Relaxed structures from a DFT study of interstitial H near the interface of Si3N4 on Si(111)

They can include metastable forms and reference structures, such as a clean host or a free molecule. Learned potentials proposed many of the starting structures, and made any amorphous part.

A periodic cell (H26N83Si172, charge -1), relaxed in r2SCAN:
281
Lattice="11.5491 0 0 0 13.3358 0 -0.9832 0.6514 26.3475" pbc="T T T"
Si 1.615 3.389 0.492
Si 7.43 6.514 0.457
Si 11.145 6.692 0.465
Si 3.618 6.927 0.567
Si 11.227 0.309 0.736
Si 5.277 3.604 0.711
Si 1.787 10.184 0.655
Si 5.689 10.212 0.712
Si 3.496 0.189 0.778
Si 9.323 10.238 0.917
Si 9.348 3.388 1
Si 7.496 0.185 1.152
Si 1.644 5.683 1.172
Si 11.315 9.003 1.272
Si 7.476 8.86 1.394
Si 3.693 9.107 1.446
Si 5.446 5.766 1.533
Si 1.579 12.396 1.498
Si 3.487 2.386 1.579
Si 7.264 2.479 1.612
Si 9.327 5.669 1.592
Si 5.471 12.408 1.554
Si 11.328 2.412 1.722
Si 9.437 12.416 1.808
Si 1.687 5.678 3.646
Si 11.34 9.008 3.71
Si 3.658 9.049 3.799
Si 7.462 8.974 3.802
Si 3.563 2.393 3.924
Si 9.355 5.717 3.932
Si 5.515 5.753 3.896
Si 1.634 12.396 3.872
Si 5.493 12.405 3.898
Si 7.39 2.421 3.95
Si 11.309 2.385 4.032
Si 9.443 12.384 4.089
Si 1.717 7.892 4.467
Si 3.57 4.622 4.644
Si 9.418 7.951 4.631
Si 7.433 11.243 4.607
Si 3.576 11.266 4.617
Si 5.488 1.285 4.716
Si 7.421 4.63 4.718
Si 11.324 4.635 4.655
Si 5.532 7.959 4.691
Si 11.347 11.196 4.7
Si 1.675 1.259 4.752
Si 9.334 1.301 4.753
H 0.065 8.855 6.248
Si 1.403 8.079 6.818
Si -0.263 4.588 7.027
Si 3.577 4.659 7.034
Si 5.457 7.94 7.046
Si 9.375 7.931 6.995
Si -0.218 11.287 7.038
Si 3.619 11.298 6.966
Si 7.425 11.266 6.983
Si 1.681 1.281 7.098
Si 5.516 1.31 7.066
Si 9.328 1.288 7.103
Si 7.432 4.637 7.062
Si 9.372 10.169 7.711
Si 1.663 3.518 7.844
Si -0.283 6.779 7.798
Si 3.459 6.893 7.754
Si 7.406 6.862 7.784
Si 1.718 10.214 7.754
Si 5.508 10.176 7.795
Si -0.269 13.528 7.842
Si 3.62 13.487 7.798
Si 5.516 3.539 7.854
Si 9.341 3.499 7.861
Si 7.401 13.484 7.862
Si 9.353 10.176 10.033
Si -0.238 6.8 10.13
Si 3.62 6.786 10.121
Si 7.404 6.829 10.134
Si 1.703 10.19 10.063
Si 3.631 13.466 10.133
Si 1.645 3.524 10.222
Si 5.564 3.521 10.243
Si 9.341 3.483 10.241
Si 5.496 10.186 10.16
Si -0.256 13.557 10.213
Si 7.4 13.484 10.259
Si -0.246 9.073 10.709
Si 3.608 2.363 10.83
Si 3.563 9.013 10.836
Si 7.445 9.064 10.837
Si 9.341 5.741 10.881
Si 1.691 12.402 10.887
Si 9.373 12.365 10.88
Si 1.693 5.759 11.011
Si -0.282 2.447 11.115
Si 5.532 5.734 11.104
Si 5.473 12.359 11.111
Si 7.44 2.352 11.159
Si -0.273 9.08 12.997
Si 3.602 2.354 13.126
Si 3.483 9.042 13.148
Si 9.348 5.806 13.197
Si 7.4 9.081 13.155
Si 9.383 12.343 13.202
Si 1.674 12.459 13.22
Si 1.777 5.805 13.399
Si -0.299 2.573 13.549
Si 7.467 2.31 13.641
Si 5.594 5.734 13.55
Si 5.403 12.318 13.553
Si 9.367 8.051 13.876
Si -0.196 11.252 13.884
Si 1.661 1.37 14.031
Si 5.438 8.088 14.004
Si 7.452 11.246 14.024
Si 3.643 4.483 14.088
Si 1.533 8.061 14.073
Si -0.254 5.038 14.2
Si 3.39 11.122 14.17
Si 9.535 1.066 14.287
Si 5.312 1.213 14.333
Si 7.631 4.661 14.346
H 7.637 11.041 15.495
N 9.681 8.228 15.597
N 5.391 8.696 15.629
N 0.15 11.22 15.628
N 1.942 1.464 15.744
N 3.532 3.879 15.694
H 7.095 2.151 15.79
N -0.543 5.874 15.823
N 1.041 8.43 15.802
N 3.003 10.456 15.818
N 9.854 13.588 15.854
N 8.091 4.813 16.046
H 9.374 9.122 15.969
N 4.77 1.229 16.07
H 6.148 8.358 16.221
Si 3.336 2.243 16.313
Si -0.421 7.617 16.311
Si 1.332 10.106 16.322
H 1.533 0.776 16.382
H -0.304 3.165 16.649
Si 9.721 5.009 16.639
Si 4.304 9.571 16.625
Si -0.58 12.399 16.654
N 7.152 2.251 16.804
N 10.277 3.386 16.849
Si 8.769 13.361 17.189
Si 7.104 3.942 17.265
Si 4.026 4.395 17.279
N 7.047 13.012 17.261
Si 5.942 1.151 17.368
N 5.63 4.618 17.518
H 3.227 7.631 17.509
H 8.192 7.851 17.539
H 3.52 12.428 17.572
H 1.992 5.427 17.671
N 5.224 10.571 17.674
N 9.674 11.906 17.659
N 0.652 13.055 17.731
N 3.661 8.506 17.794
N 3.253 2.874 17.895
N 2.932 5.529 18.039
N 10.846 8.155 18.049
N 1.001 10.401 18.025
Si 6.618 11.503 18.029
H 0.315 0.558 18.198
N 9.588 5.801 18.168
Si 9.647 2.714 18.281
N 9.389 1.04 18.428
Si 9.285 7.426 18.404
N 7.856 10.358 18.526
N 3.226 12.161 18.507
N 8.173 3.606 18.644
Si 1.56 11.938 18.709
H 10.122 5.378 18.919
N 5.135 1.433 19.014
Si 0.094 9.337 19.039
Si 9.251 11.213 19.131
H 0.163 3.506 19.154
Si 4.46 11.155 19.172
Si 4.442 8.374 19.3
N -0.594 2.893 19.43
N 6.135 8.111 19.368
H 7.338 1.069 19.54
Si 3.761 2.55 19.453
N 5.893 12.067 19.476
Si 3.078 5.572 19.748
Si 7.35 9.252 19.676
Si 8.699 0.666 19.938
H 1.645 1.7 19.92
N 8.484 7.775 19.998
N 10.352 10.158 20.003
N 3.714 7.118 20.15
Si 7.793 4.178 20.175
Si 5.59 13.583 20.166
N 4.063 4.154 20.276
N 6.607 5.413 20.288
N 4.135 9.813 20.262
N 8.6 12.327 20.306
N 1.19 8.998 20.355
N 1.512 11.968 20.443
N 2.442 1.969 20.494
N 1.524 6.105 20.535
Si 6.834 7.011 20.471
Si 2.207 7.684 20.831
H 9.087 7.88 20.821
N 9.287 4.52 20.937
Si 10.38 3.156 21.004
N 9.177 1.812 21.153
N 6.776 3.237 21.235
Si 5.507 4.41 21.224
N 7.204 9.935 21.212
N 4.378 12.957 21.263
Si 1.369 10.489 21.371
N 6.576 0.653 21.564
Si 2.776 12.51 21.62
Si 7.746 11.55 21.708
N 0.342 3.91 21.787
Si 10.22 10.105 21.782
Si 0.667 5.571 21.908
Si 7.616 1.959 21.972
Si 3.777 9.646 22.034
N 6.534 7.355 22.142
Si 2.074 1.953 22.208
N 2.75 10.933 22.335
N 2.739 8.255 22.375
Si 9.429 5.038 22.527
N -0.837 6.207 22.522
Si 6.609 8.976 22.547
N 0.156 10.441 22.514
N 9.126 11.172 22.594
Si 5.496 13.14 22.57
N 9.615 8.7 22.751
N 2.43 13.671 22.772
N 5.185 4.992 22.867
N 6.538 11.893 23.004
H 2.61 5.481 23.11
N 5.086 9.552 23.067
N 0.598 1.91 23.187
N 3.334 2.693 23.244
N 8.056 5.506 23.321
N 1.691 5.886 23.287
N 9.955 3.613 23.404
Si 6.458 6.114 23.392
Si 0.103 3.517 23.491
N 7.819 1.901 23.667
Si 10.488 7.479 23.65
Si 1.983 7.546 23.777
Si 8.913 9.928 23.788
Si 3.303 1.074 24.031
Si 4.392 3.855 24.001
N 4.969 13.912 24.009
N 0.434 8.213 24.127
N 7.296 9.536 24.078
Si 5.953 10.659 24.072
Si 0.204 9.952 24.175
Si 6.363 1.53 24.561
Si 9.127 2.669 24.589
Si 0.589 1.7 24.899
N 5.609 2.991 24.864
N 10.184 10.173 24.892
Si 8.355 5.705 25.007
H 3.918 7.975 24.966
H 2.049 11.188 24.972
N 9.684 6.877 25.123
N 0.64 3.48 25.16
H 6.288 3.666 25.213
N 6.731 6.454 25.151
N 2.974 7.659 25.169
H 4.968 12.267 25.222
N 10.352 1.464 25.35
H 3.346 5.553 25.323
N 1.144 10.84 25.263
H 10.142 11.087 25.324
N 2.169 0.99 25.383
N 3.869 4.688 25.392
N 5.066 11.262 25.373
N 8.542 4.036 25.595
H 7.675 13.33 25.604
H 8.14 11.286 25.828
N 7.074 0.766 25.863

A periodic cell (H26N83Si172, charge -1), relaxed in r2SCAN:
281
Lattice="11.5491 0 0 0 13.3358 0 -0.9832 0.6514 26.3475" pbc="T T T"
Si 1.606 3.389 0.467
Si 7.42 6.519 0.451
Si 11.134 6.698 0.454
Si 3.612 6.937 0.552
Si 1.775 10.199 0.642
Si 11.217 0.321 0.736
Si 5.266 3.612 0.706
Si 5.684 10.227 0.69
Si 3.485 0.198 0.774
Si 9.291 10.266 0.88
Si 9.34 3.396 0.997
Si 1.639 5.68 1.125
Si 7.484 0.199 1.155
Si 11.28 9.031 1.204
Si 7.463 8.87 1.383
Si 3.692 9.123 1.404
Si 5.435 5.774 1.523
Si 1.566 12.407 1.494
Si 3.474 2.397 1.575
Si 7.254 2.491 1.612
Si 9.317 5.678 1.585
Si 5.46 12.416 1.551
Si 11.323 2.425 1.716
Si 9.427 12.428 1.802
Si 1.665 5.634 3.553
Si 11.255 9.054 3.627
Si 3.666 9.08 3.741
Si 7.438 8.984 3.792
Si 3.555 2.403 3.92
Si 9.348 5.718 3.927
Si 5.506 5.752 3.885
Si 1.626 12.406 3.867
Si 5.476 12.412 3.894
Si 7.382 2.424 3.951
Si 11.3 2.39 4.026
Si 1.673 7.908 4.076
Si 9.423 12.391 4.084
Si 3.557 4.639 4.628
Si 11.32 4.643 4.643
Si 9.393 7.949 4.617
Si 7.416 11.247 4.601
Si 3.559 11.269 4.611
Si 1.668 1.267 4.746
Si 5.48 1.292 4.717
Si 7.413 4.633 4.714
Si 5.508 7.953 4.677
Si 11.337 11.211 4.684
Si 9.329 1.307 4.754
H 1.718 7.811 5.703
Si -0.243 4.615 7.013
Si 3.59 4.607 7.021
Si 9.385 7.941 6.988
Si 5.515 7.953 7.036
Si -0.23 11.267 7.028
Si 3.596 11.272 6.957
Si 7.416 11.275 6.98
Si 1.681 1.271 7.093
Si 5.517 1.295 7.07
Si 9.342 1.283 7.105
Si 7.447 4.623 7.059
Si 1.709 7.911 7.391
Si 9.358 10.172 7.72
Si -0.273 6.804 7.831
Si 7.444 6.846 7.8
Si 1.695 10.19 7.789
Si 5.502 10.182 7.805
Si -0.258 13.505 7.844
Si 3.617 13.47 7.801
Si 1.662 3.513 7.853
Si 5.535 3.519 7.869
Si 9.367 3.502 7.863
Si 3.658 6.777 7.894
Si 7.409 13.489 7.87
Si 9.363 10.172 10.043
Si 1.7 10.203 10.092
Si 3.643 13.466 10.139
Si 1.658 3.514 10.234
Si 9.353 3.468 10.246
Si -0.249 6.799 10.156
Si 3.666 6.76 10.235
Si 7.425 6.823 10.154
Si 5.506 10.182 10.172
Si -0.245 13.547 10.219
Si 5.585 3.511 10.259
Si 7.406 13.477 10.265
Si -0.239 9.068 10.717
Si 3.625 2.359 10.834
Si 3.57 9.017 10.844
Si 7.457 9.059 10.841
Si 9.345 5.714 10.908
Si 1.711 12.419 10.912
Si 9.382 12.36 10.882
Si 1.691 5.745 11.022
Si -0.268 2.437 11.117
Si 5.482 12.352 11.117
Si 7.457 2.341 11.168
Si 5.584 5.708 11.159
Si -0.271 9.076 13.004
Si 3.61 2.348 13.129
Si 9.354 5.794 13.216
Si 3.49 9.043 13.156
Si 7.407 9.076 13.16
Si 9.39 12.339 13.203
Si 1.679 12.463 13.237
Si 1.783 5.797 13.409
Si -0.293 2.569 13.55
Si 7.48 2.305 13.647
Si 5.616 5.725 13.586
Si 5.411 12.313 13.557
Si 9.372 8.042 13.881
Si -0.191 11.249 13.886
Si 1.665 1.367 14.038
Si 5.446 8.084 14.01
Si 7.461 11.242 14.025
Si 3.654 4.478 14.091
Si 1.538 8.057 14.075
Si -0.246 5.03 14.213
Si 3.395 11.122 14.177
Si 9.541 1.062 14.289
Si 5.32 1.209 14.336
Si 7.643 4.654 14.366
H 7.649 11.037 15.497
N 9.687 8.221 15.601
N 5.399 8.702 15.632
N 0.151 11.215 15.631
N 3.537 3.876 15.697
N 1.943 1.466 15.751
H 7.102 2.147 15.794
N -0.533 5.868 15.837
N 1.046 8.426 15.805
N 3.005 10.454 15.822
N 9.857 13.584 15.855
H 9.38 9.117 15.973
N 4.773 1.227 16.072
N 8.102 4.807 16.063
H 6.16 8.374 16.223
Si 3.339 2.242 16.316
Si -0.415 7.612 16.316
Si 1.335 10.103 16.323
H 1.535 0.777 16.387
Si 4.306 9.57 16.627
H -0.293 3.158 16.663
Si 9.732 5.003 16.654
Si -0.579 12.395 16.654
N 7.156 2.246 16.808
N 10.287 3.38 16.857
Si 8.771 13.358 17.189
Si 7.108 3.936 17.272
Si 4.03 4.393 17.281
N 7.048 13.009 17.261
Si 5.944 1.148 17.369
N 5.634 4.613 17.522
H 3.228 7.628 17.507
H 8.196 7.84 17.54
H 3.521 12.427 17.572
H 1.995 5.425 17.666
N 5.224 10.569 17.676
N 9.675 11.902 17.658
N 0.652 13.053 17.731
N 3.661 8.503 17.793
N 3.254 2.873 17.896
N 2.934 5.528 18.037
N 1.002 10.398 18.026
Si 6.618 11.501 18.03
N 10.848 8.151 18.051
H 0.314 0.554 18.199
N 9.594 5.795 18.182
Si 9.651 2.707 18.287
N 9.391 1.034 18.43
Si 9.288 7.421 18.408
N 7.855 10.354 18.524
N 3.226 12.161 18.507
N 8.176 3.599 18.649
Si 1.56 11.936 18.707
H 10.118 5.373 18.94
N 5.134 1.431 19.014
Si 0.093 9.336 19.038
Si 9.249 11.21 19.129
H 0.162 3.502 19.164
Si 4.46 11.154 19.173
Si 4.441 8.372 19.299
N -0.592 2.884 19.437
N 6.133 8.108 19.364
H 7.336 1.066 19.537
Si 3.76 2.548 19.453
N 5.894 12.065 19.477
Si 3.076 5.57 19.747
Si 7.349 9.248 19.673
Si 8.695 0.663 19.938
H 1.639 1.709 19.914
N 8.482 7.773 19.998
N 10.349 10.155 20.001
N 3.713 7.116 20.149
Si 7.792 4.175 20.176
Si 5.587 13.582 20.165
N 4.06 4.152 20.275
N 6.606 5.411 20.286
N 4.133 9.811 20.261
N 8.597 12.324 20.303
N 1.187 8.996 20.354
N 1.51 11.967 20.441
N 2.437 1.965 20.49
N 1.522 6.103 20.534
Si 6.832 7.009 20.468
Si 2.205 7.682 20.829
H 9.083 7.88 20.824
N 9.286 4.518 20.937
Si 10.376 3.151 21.009
N 9.171 1.808 21.154
N 6.773 3.237 21.235
Si 5.504 4.409 21.222
N 7.201 9.932 21.209
N 4.374 12.956 21.26
Si 1.366 10.488 21.368
N 6.572 0.654 21.562
Si 2.773 12.509 21.617
Si 7.742 11.547 21.702
N 0.342 3.908 21.788
Si 10.215 10.104 21.777
Si 0.665 5.57 21.909
Si 7.611 1.957 21.971
Si 3.773 9.646 22.031
N 6.527 7.354 22.138
Si 2.066 1.949 22.203
N 2.746 10.932 22.334
N 2.735 8.257 22.371
Si 9.425 5.038 22.526
N -0.841 6.206 22.521
Si 6.603 8.974 22.543
N 0.15 10.443 22.509
N 9.122 11.171 22.59
Si 5.492 13.14 22.567
N 9.612 8.7 22.747
N 2.427 13.668 22.769
N 5.177 4.992 22.863
N 6.537 11.893 22.995
H 2.608 5.491 23.109
N 5.082 9.552 23.065
N 0.583 1.895 23.175
N 3.323 2.692 23.242
N 8.049 5.506 23.316
N 1.687 5.891 23.286
N 9.947 3.609 23.398
Si 6.45 6.114 23.387
Si 0.095 3.504 23.482
Si 10.484 7.48 23.646
N 7.81 1.902 23.666
Si 1.978 7.552 23.771
Si 8.907 9.926 23.782
Si 3.297 1.074 24.027
Si 4.38 3.857 23.997
N 4.965 13.916 24.003
N 0.427 8.219 24.127
N 7.292 9.533 24.073
Si 5.953 10.662 24.064
Si 0.198 9.959 24.169
Si 6.354 1.536 24.56
Si 9.119 2.669 24.587
Si 0.578 1.689 24.889
N 5.598 2.995 24.86
N 10.176 10.184 24.89
Si 8.346 5.708 25.002
H 3.917 7.987 24.952
H 2.03 11.221 24.954
N 0.635 3.467 25.144
N 6.721 6.456 25.145
N 9.672 6.883 25.115
H 6.273 3.672 25.213
N 2.975 7.667 25.157
N 1.131 10.862 25.248
H 4.989 12.286 25.208
N 10.341 1.462 25.346
H 3.339 5.56 25.315
H 10.133 11.118 25.281
N 2.16 0.986 25.378
N 3.857 4.692 25.386
N 5.07 11.279 25.358
N 8.536 4.039 25.591
H 7.659 13.337 25.609
H 8.082 11.325 25.795
N 7.061 0.777 25.865

A periodic cell (H26N83Si172, net moment 1 μB), relaxed in r2SCAN:
281
Lattice="11.5491 0 0 0 13.3358 0 -0.9832 0.6514 26.3475" pbc="T T T"
Si 1.612 3.389 0.488
Si 7.427 6.511 0.451
Si 11.14 6.687 0.461
Si 3.616 6.929 0.561
Si 11.221 0.313 0.731
Si 5.274 3.603 0.701
Si 1.788 10.188 0.65
Si 5.684 10.214 0.709
Si 3.49 0.19 0.772
Si 9.312 10.243 0.917
Si 9.343 3.389 0.998
Si 7.488 0.187 1.147
Si 1.643 5.688 1.164
Si 11.31 9.009 1.24
Si 7.469 8.858 1.387
Si 3.688 9.105 1.444
Si 5.441 5.764 1.524
Si 1.571 12.398 1.493
Si 5.463 12.409 1.55
Si 3.484 2.387 1.572
Si 7.258 2.481 1.604
Si 9.321 5.67 1.59
Si 11.323 2.414 1.716
Si 9.43 12.422 1.803
Si 1.662 5.675 3.643
Si 11.3 9.023 3.695
Si 3.622 9.048 3.8
Si 7.434 8.982 3.792
Si 3.555 2.392 3.916
Si 7.383 2.421 3.942
Si 5.512 5.75 3.886
Si 9.35 5.716 3.927
Si 1.627 12.398 3.864
Si 5.474 12.407 3.892
Si 11.301 2.379 4.025
Si 9.418 12.389 4.084
Si 1.661 7.894 4.471
Si 3.563 4.625 4.63
Si 11.314 4.628 4.646
Si 9.388 7.954 4.614
Si 7.412 11.248 4.604
Si 3.559 11.264 4.617
Si 1.667 1.259 4.746
Si 5.481 1.288 4.712
Si 9.325 1.304 4.749
Si 7.416 4.628 4.712
Si 5.509 7.952 4.681
Si 11.327 11.212 4.686
H 3.159 8.737 6.327
Si 1.827 7.988 6.879
Si -0.24 4.623 7.011
Si 3.594 4.586 7.02
Si 5.531 7.945 7.039
Si 9.409 7.954 6.977
Si -0.254 11.289 7.026
Si 3.58 11.29 6.966
Si 7.4 11.276 6.978
Si 1.682 1.275 7.091
Si 5.522 1.296 7.06
Si 9.338 1.294 7.097
Si 7.454 4.63 7.055
Si 9.344 10.181 7.715
Si -0.202 6.84 7.75
Si 3.645 6.771 7.842
Si 7.467 6.853 7.793
Si 1.665 10.197 7.754
Si 5.484 10.182 7.803
Si -0.265 13.527 7.844
Si 3.62 13.484 7.802
Si 1.657 3.511 7.851
Si 5.545 3.517 7.863
Si 9.367 3.512 7.863
Si 7.409 13.49 7.869
Si 9.353 10.18 10.037
Si -0.211 6.824 10.1
Si 7.432 6.833 10.142
Si 1.689 10.187 10.068
Si 3.637 13.467 10.135
Si 1.651 3.519 10.227
Si 5.576 3.513 10.25
Si 9.354 3.483 10.24
Si 3.64 6.775 10.199
Si 5.5 10.19 10.166
Si -0.254 13.552 10.215
Si 7.403 13.485 10.263
Si -0.252 9.078 10.721
Si 3.616 2.362 10.834
Si 3.564 9.024 10.841
Si 7.448 9.067 10.844
Si 9.372 5.743 10.87
Si 1.697 12.405 10.886
Si 9.374 12.367 10.886
Si 1.69 5.752 11.021
Si -0.275 2.444 11.12
Si 5.569 5.722 11.12
Si 5.476 12.362 11.119
Si 7.452 2.35 11.166
Si -0.273 9.081 13.007
Si 3.607 2.354 13.129
Si 9.366 5.809 13.191
Si 3.482 9.047 13.154
Si 7.403 9.083 13.162
Si 9.385 12.345 13.207
Si 1.676 12.457 13.22
Si 1.781 5.807 13.407
Si 7.474 2.309 13.645
Si -0.295 2.574 13.554
Si 5.606 5.735 13.563
Si 5.407 12.319 13.559
Si 9.368 8.05 13.88
Si -0.195 11.255 13.888
Si 1.665 1.369 14.031
Si 5.44 8.091 14.005
Si 7.456 11.248 14.028
Si 3.649 4.482 14.088
Si 1.534 8.063 14.078
Si -0.246 5.037 14.208
Si 3.392 11.125 14.177
Si 9.54 1.068 14.293
Si 5.316 1.215 14.337
Si 7.644 4.66 14.343
H 7.643 11.041 15.498
N 9.683 8.224 15.598
N 5.39 8.695 15.629
N 0.153 11.223 15.628
N 1.948 1.46 15.742
N 3.532 3.88 15.691
H 7.094 2.15 15.789
N -0.537 5.873 15.825
N 1.042 8.432 15.802
N 3.004 10.457 15.818
N 9.854 13.587 15.854
N 8.099 4.814 16.04
H 9.367 9.114 15.975
N 4.775 1.233 16.069
H 6.141 8.349 16.223
Si 3.339 2.244 16.314
Si -0.419 7.617 16.317
Si 1.333 10.109 16.325
H 1.534 0.777 16.382
Si 9.726 5.008 16.641
Si 4.305 9.572 16.629
H -0.296 3.169 16.661
Si -0.578 12.4 16.658
N 7.155 2.252 16.802
N 10.28 3.384 16.844
Si 8.769 13.36 17.191
Si 7.106 3.943 17.261
Si 4.027 4.398 17.277
N 7.047 13.012 17.26
Si 5.945 1.152 17.371
N 5.633 4.624 17.507
H 3.227 7.631 17.511
H 8.193 7.85 17.538
H 3.521 12.433 17.575
H 1.993 5.428 17.67
N 5.224 10.573 17.674
N 9.675 11.906 17.66
N 0.654 13.059 17.731
N 3.66 8.507 17.794
N 3.256 2.877 17.893
N 2.933 5.532 18.036
N 10.847 8.156 18.049
N 1 10.403 18.025
Si 6.618 11.504 18.032
H 0.315 0.56 18.2
N 9.592 5.802 18.167
Si 9.647 2.714 18.278
N 9.389 1.04 18.427
Si 9.285 7.427 18.406
N 7.856 10.359 18.527
N 3.226 12.163 18.509
N 8.173 3.608 18.64
Si 1.56 11.94 18.711
H 10.122 5.377 18.921
N 5.135 1.434 19.013
Si 0.094 9.339 19.041
H 0.165 3.507 19.15
Si 9.251 11.213 19.134
Si 4.46 11.158 19.175
Si 4.441 8.376 19.301
N -0.593 2.894 19.424
N 6.135 8.114 19.367
H 7.34 1.069 19.542
Si 3.761 2.552 19.452
N 5.894 12.069 19.478
Si 3.077 5.574 19.747
Si 7.35 9.254 19.678
Si 8.701 0.666 19.939
H 1.647 1.695 19.917
N 8.483 7.776 19.998
N 10.351 10.157 20.006
Si 7.793 4.179 20.171
N 3.714 7.119 20.15
Si 5.589 13.585 20.167
N 4.063 4.155 20.273
N 6.606 5.414 20.285
N 4.134 9.814 20.263
N 8.602 12.328 20.309
N 1.189 9 20.356
N 1.51 11.969 20.444
N 2.44 1.971 20.491
N 1.523 6.106 20.532
Si 6.833 7.013 20.468
Si 2.206 7.685 20.83
H 9.088 7.878 20.821
N 9.286 4.521 20.934
Si 10.381 3.157 20.997
N 9.178 1.814 21.153
N 6.776 3.238 21.231
Si 5.507 4.411 21.22
N 7.206 9.937 21.215
N 4.376 12.958 21.264
Si 1.367 10.49 21.372
N 6.575 0.654 21.566
Si 2.774 12.511 21.619
Si 7.747 11.552 21.711
N 0.339 3.911 21.785
Si 10.217 10.106 21.784
Si 0.665 5.573 21.904
Si 7.616 1.961 21.97
Si 3.775 9.647 22.034
N 6.531 7.357 22.14
Si 2.071 1.955 22.204
N 2.748 10.934 22.338
N 2.736 8.256 22.376
Si 9.428 5.04 22.523
N -0.839 6.209 22.52
Si 6.608 8.977 22.547
N 0.153 10.441 22.517
N 9.126 11.173 22.601
Si 5.494 13.14 22.57
N 9.613 8.701 22.757
N 2.425 13.673 22.77
N 5.184 4.991 22.864
N 6.537 11.894 23.007
H 2.607 5.484 23.107
N 5.084 9.552 23.067
N 0.595 1.914 23.186
N 3.331 2.694 23.243
N 8.053 5.508 23.317
N 1.687 5.886 23.286
N 9.953 3.621 23.409
Si 6.455 6.115 23.385
Si 0.101 3.521 23.488
Si 10.487 7.479 23.648
N 7.815 1.906 23.667
Si 1.979 7.547 23.774
Si 8.91 9.928 23.792
Si 3.3 1.076 24.027
Si 4.389 3.856 23.996
N 4.966 13.912 24.009
N 0.43 8.213 24.134
N 7.294 9.536 24.083
Si 5.95 10.659 24.071
Si 0.201 9.953 24.175
Si 6.359 1.533 24.558
Si 9.124 2.673 24.586
Si 0.586 1.702 24.895
N 5.605 2.993 24.866
N 10.181 10.18 24.904
Si 8.351 5.705 25
H 3.915 7.977 24.961
H 2.046 11.191 24.967
N 6.728 6.453 25.15
N 9.681 6.877 25.124
N 0.638 3.482 25.16
H 6.288 3.67 25.205
N 2.972 7.661 25.167
H 4.955 12.266 25.216
N 10.348 1.467 25.35
H 3.34 5.554 25.317
N 1.143 10.843 25.261
H 10.142 11.115 25.294
N 2.164 0.991 25.381
N 3.864 4.69 25.387
N 5.06 11.262 25.373
N 8.537 4.039 25.596
H 7.665 13.328 25.599
H 8.13 11.289 25.829
N 7.068 0.767 25.861
